Crystal, Symmetry, Case, Theory, Remark, Result
monoclinic NbCuTe₂ (010), #11, 3.8 Å film, PBEsol+DMFT, -, maximum long-time d-shell magnetic moment in the paramagnetic phase 0.539 μB; maximum short-time (τ = 0) d-shell moment 1.770 μB; quasiparticle mass renormalization 1.444
rhombohedral WRu₃Ge₄, #146, "neutral Ge_W defect, 32-atom cell, from the pure elements", SevenNet-0 (machine-learned potential), -, formation enthalpy 0.66 eV
trigonal VCo₂NiSi₅, #156, -, SevenNet-0 (machine-learned potential), -, B0 190 GPa
orthorhombic Hf₂Zr₃Rh₃ (100), #71, 8.5 Å film, DFT (PBEsol), -, workfunction 3.93 eV
tetragonal TaNbPd, #129, -, hybrid DFT (HSE06), -, density of electronic states g(E) within roughly 0.4 eV on either side of the Fermi level 0.617 states/eV per atom
orthorhombic TiGeO₄, #26, "N_O defect (next to 2 Ge and 1 Ti), 1 in 16", DFT-LDA, doubtful: it includes the strain energy of another functional's geometry, substitutional energy 5.09 eV
rhombohedral Ga₃B₂P₃Sb₂ (112̄0), #160, 5.6 Å film, DFT (PBEsol), -, γ_surf 0.60 J m-2
orthorhombic GaAl₂P₃, #20, -, DFT (r2SCAN), -, calculated min. direct gap 1.923 eV
hexagonal LaRh₆Si₃Sb, #187, -, DFT (r2SCAN), -, density of electronic states g(E) within roughly 0.4 eV on either side of the Fermi level 0.394 states/eV per atom
rhombohedral Zr₄NbN₅, #166, "neutral Va_Zr defect (site 2 of 2), 30-atom cell, from the pure elements", hybrid DFT (HSE06), doubtful: it includes the strain energy of another functional's geometry, formation enthalpy 3.17 eV
Zr5Sb4, P63/mcm, "Bi substituting for Sb (8-fold site), 1 in 16", DFT (r2SCAN), -, substitutional energy 1.04 eV
tetragonal NaMg₂AlS₄, #121, -, WC, -, atomic volume 22.6 Å^3/atom
TaNi2Ga, Fm-3m, "(110) surface, 4.2 Å film", r²SCAN+rVV10, -, workfunction 4.81 eV
tetragonal BaAu₂SnSb, #119, -, DFT (r2SCAN), -, density of electronic states g(E) within roughly 0.2 eV on either side of the Fermi level 0.341 states/eV per atom
orthorhombic CsRb₂MgBr₅ (100), #71, 10.5 Å film, HISS, doubtful: it includes the strain energy of another functional's geometry, γ_surf 0.15 J m-2
orthorhombic AgGaS₂ (010), -, 4.0 Å film, DFT-LDA, -, electron affinity 3.98 eV